DFT results

r2SCAN on HSE06 geometries run on hexagonal BN, Si_B–V_B complex, at the measured lattice, charge -1, spin 1/2, about C1 symmetry, nucleus: B with 3 N at 1.40 to 1.47 Å, 1.4 Å from the atom with the most spin (remark: in a test radical the isotropic part was over 25% off the all-electron value) finished: isotropic component of the boron-11 hyperfine interaction = -12.7 MHz, b(¹¹B) (A∥ = a + 2b) = 4.54 MHz